DFT results

Ti₂SiSe₂ (space group P3̄m1) by r2SCAN => formation energy per atom -0.9 eV per atom
Sr₄Cu₃Sb₄S₁₂ (space group P1) by r2SCAN+rVV10 => total magnetic moment per atom 0.0 μB per atom
NbMo₄As₄ (space group I4/m) by r2SCAN+rVV10 => cell volume per atom 17 Å3/atom
Sr₃PbGa₈S₁₆ (111) surface (space group Fddd) by r2SCAN => surface formation energy 0.6 J m⁻²
aluminium antimonate (space group P4̄2₁m) by an optimally tuned hybrid (PBE-based) => tuned amount of Fock exchange in the short range 30.7 %, quadratic spread of the Wannier function used to tune the functional 0.89 Å²
Lu2N (space group P63/mmc) by r2SCAN => formation energy per atom -1.2 eV per atom
MnP-type rhodium monoarsenide (210) surface by r2SCAN+rVV10 => vacuum work function 5.0 eV
francium oxide (space group Fd3̄m) by HSE06 => calculated E_gap 1.7 eV
Cs3KAu4 (space group P4/mmm), start: r²SCAN by G0W0@r2SCAN => minimum direct gap from r²SCAN-based G₀W₀ 2.37 eV, r2SCAN-based G0W0 direct–fundamental gap difference 0.86 eV
GeNb₃S₆ (space group R3̄c) by r2SCAN+rVV10 => total magnetic moment per atom 0.0 μB per atom
CoNb₂S₆ (space group P3̄m1) by r2SCAN+rVV10 => calculated E_gap 0.0 eV
K₂Ba₃HgAs₂S₂ (space group P3̄m1) by r2SCAN => formation energy per atom -1.3 eV per atom
V₂AsTe₃I (space group P3m1) by r2SCAN+D4 => cell volume per atom 27 Å3/atom
diarsenic tritelluride (space group P2₁/c) by G0W0@r2SCAN (with r2SCAN's spin-orbit coupling added) => calculated lowest direct energy gap at the G0W0 level including spin–orbit interaction 1.29 eV, calculated difference between the direct and fundamental band gaps (G0W0+SOC) 0.15 eV
DyY₃S₆ (space group P2₁/m) by HSE06 (remark: 4f levels left out) => calculated E_gap 1.5 eV
CrCo₆IrAs₂₄ (space group P1̄) by r2SCAN => rigidity modulus 89 GPa, Young's modulus E 214 GPa